DFT results

rev-vdW-DF2//r²SCAN+rVV10 gives the reaction Co(C5H5)* + H2 → CoH* + CpH on methylated amorphous SiO2 (a model of SiOCH), with 2.8 Si-CH3 and 1.4 OH per nm², carrying the product of O-H* + CoCp2 → O-Co(C5H5)* + CpH (1.45 nm² periodic slab model) (remark: not checked against measurements; one patch of a glass that a learned potential made; the precursor's own reaction is doubtful; the slab may have a lower form) a ΔE, separated reactants → adsorbed products of -0.12 eV, a reaction energy from the separated reactants to the separated products of 2.04 eV and an E_des of the gaseous product of 2.16 eV.

transition-state theory on rev-vdW-DF2//r²SCAN+rVV10 predicts that the reaction Hf(NMe2)4 → Hf(NMe2)3* + NMe2* (Hf(NMe2)4 = tetrakis(dimethylamido)hafnium) at a full inhibitor layer of (dimethylamino)dimethyl(3,3,3-trifluoropropyl)silane (bound by SiMe2(C2H4CF3)(NMe2) → SiC6H13NF3* + CH3*; 1.3 per nm²) on clean (110) facet of W (in-plane cell area 1.48 nm², pressure of the gas 10 Pa) (remark: not checked against measurements; an unconfirmed saddle; the inhibitors move aside, over an unknown barrier; with estimated vibrations) has a common logarithm of the forward reaction rate coefficient (per second, from the adsorbed state) at 250 °C of -0.5.

HSE06-D3(BJ)//r²SCAN+rVV10 predicts that the reaction O-H* + Hf(NMe2)4 → O-Hf(NMe2)3* + HNMe2 (Hf(NMe2)4 = tetrakis(dimethylamido)hafnium) at a full inhibitor layer of pinacolborane (bound by HBpin + H* → BC6H12O2* + H2; 3.3 per nm²) on a-HfO2 with an OH site density of 6.7 sites/nm² (1.19 nm² periodic slab model) (remark: not checked against measurements; from a constrained structure, not a true saddle; one patch of a glass that a learned potential made) has an apparent activation energy relative to the separated reactants of 6.13 eV, an activation barrier from the adsorbed state of 6.82 eV and a change in transition-state energy on inhibition, inhibited minus uninhibited, most favourable site on each surface of 8.19 eV.

optB88-vdW//r²SCAN+rVV10 predicts that the reaction RuO4 → RuO4* (between the inhibitors) at a full inhibitor layer of 1-hexyne (bound by BuCCH → C6H9* + ½ H2; 6.3 per nm²), less one molecule per cell, on clean (0001) facet of Ru (1.57 nm² periodic slab model) (remark: not checked against measurements; the top may be a constrained point on the way into the layer) has an apparent activation energy relative to the separated reactants of -0.63 eV.

rev-vdW-DF2//r²SCAN+rVV10 gives the reaction C5H13O3Si* + H* → C5H14O3Si at a full inhibitor layer of trimethoxy(propyl)silane (bound by Si(nPr)(OMe)3 + H* → SiC5H13O2* + CH4O; 2.0 per nm²) on amorphous WO3 with 4.1 OH/nm² (model of the native oxide on W) (1.46 nm² periodic slab model) (remark: r2SCAN+rVV10 missed its lab check on layers' densities and losses; one patch of a glass that a learned potential made; other bonds change too; the reference surface relaxed to a lower form) a ΔE_rxn (separated products) of 2.21 eV and an E_des of the gaseous product of 1.61 eV.

optB88-vdW//r²SCAN+rVV10 gives the reaction Mo(C6H6)2 → Mo(C6H6)* + C6H6* on bare cubic TaN(100), distorted (1.54 nm² cell) (remark: r2SCAN+rVV10 missed its lab check on barriers; a lower, reacted state exists; a structure isn't fully relaxed; from a constrained structure, not a true saddle; its electronic state is in doubt; the ideal slab's distortion is peculiar to this cell) an activation barrier from the adsorbed state of -0.17 eV.

r²SCAN+rVV10 predicts that the reaction [C8H17O3P]H* + RuO4 → [C8H17O3P]RuO3(OH)* at a full inhibitor layer of octylphosphonic acid (bound by OctPO3H2 → PC8H18O3* + ½ H2; 5.0 per nm²) on clean TiN (100) facet (1.78 nm² periodic slab model) (remark: its electronic state is in doubt) has a QTAIM charge of the reacting H atom at the transition state of 0.66 e and a QTAIM charge of the reacting Ru atom at the transition state of 1.84 e.

transition-state theory on rev-vdW-DF2//r²SCAN+rVV10 predicts that the reaction O-H* + Ru(EtCp)(dmpd) → O-Ru(dmpd)* + EtCpH (Ru(EtCp)(dmpd) = (2,4-dimethylpentadienyl)(ethylcyclopentadienyl)ruthenium) on hydroxylated ZrO2(-111) in the monoclinic phase, with 4.5 bridging OH/nm² (in-plane cell area 1.33 nm², pressure of the gas 10 Pa) (remark: this method missed its lab check on sticking probabilities; crowded by its periodic images) has a log₁₀ of the net reaction rate per surface site (s⁻¹) at 150 °C, side reactions ignored of -14.7, a log₁₀ of the net reaction rate per surface site (s⁻¹) at 250 °C, side reactions ignored of -10.9, a log₁₀ of the net reaction rate per surface site (s⁻¹) at 350 °C, side reactions ignored of -8.4 and a log₁₀ of the net reaction rate per surface site (s⁻¹) at 450 °C, side reactions ignored of -6.8.